Calculations on hexagonal Ge2 Pt1 Ti6 (space group P-62m) with DFT-r2SCAN yield a lattice parameter a of 7.197 Å, a lattice parameter c of 3.292 Å, a mass density of 7.056 g/cm3, an average nearest-neighbor distance of 2.631 Å and a shortest interatomic contact of 2.536 Å. Calculations on a tellurium atom occupying a sulfur lattice site (site 4 of 4) in triclinic Mg1 Pb6 S7 (space group P-1) (1 of 14 replaced) with DFT-r2SCAN yield a lattice parameter a of 5.935 Å, a b-axis lattice constant of 7.270 Å, a lattice parameter c of 9.396 Å, a ⟨d⟩ from the doped site to its 6 NNs of 3.095 Å and a relative change in volume per atom of 2.319 %. With DFT-r2SCAN, we obtain for orthorhombic Ge1 O4 Ti1 (space group Pmmm) a lattice parameter a of 2.902 Å, a b-axis lattice constant of 6.392 Å and a lattice parameter c of 6.396 Å. With DFT-r2SCAN, we obtain for a tin atom occupying an aluminum lattice site in tetragonal Al2 La3 O7 (space group I4/mmm) (1 of 8 replaced) a lattice parameter a of 3.813 Å, a lattice parameter c of 20.33 Å, a ⟨d⟩ from the doped site to its 6 NNs of 2.015 Å and a relative change in volume per atom of 2.757 %.